- amorphous InGaZnO4, O atom (bonded to 3 Ga; 2.87 Å from the defect) at interstitial H (charge +1; as a hydroxyl; nearest metals Zn at 2.2 Å, Zn at 2.4 Å, In at 2.5 Å, Ga at 2.7 Å and Ga at 2.8 Å): r²SCAN (remark: such values missed their lab check; a learned potential made the glass) quadrupole coupling C_Q of ¹⁷O 3.17 MHz, field-gradient asymmetry η 0.25